{"formula": "Mg3Pt2Cd2", "sg": "R-3m, no. 166", "xc": "hybrid DFT (HSE06)", "lowest optical phonon at the zone centre (negative if imaginary) [cm⁻¹]": 49.85}
{"formula": "Sr2Nb3O8", "sg": "C2/m, no. 12", "xc": "DFT (r2SCAN)", "remark": "doubtful: a missing or small moment may come from starting with too little spin, or none", "density of states within about 0.4 eV of the Fermi level [states/eV per atom]": 0.304}
{"formula": "K2ZrTaO6", "sg": "Fm-3m, no. 225", "case": "+2.25% biaxial strain in the (001) plane, other dimensions held", "xc": "DFT (PBEsol)", "density of states within about 0.2 eV of the Fermi level [states/eV per atom]": 0.542, "energy relative to the unstrained cell [meV/atom]": 16.42, "mean in-plane stress, positive in tension [GPa]": 8.470}
{"formula": "A15 V3Au", "xc": "WC", "density of states within about 0.2 eV of the Fermi level [states/eV per atom]": 1.782, "shear modulus (Hill average) [GPa]": 71.64, "Young's modulus (Hill average) [GPa]": 193.1, "elastic constant C11 [GPa]": 379.0, "elastic constant C12 [GPa]": 127.6, "elastic constant C44 [GPa]": 48.26}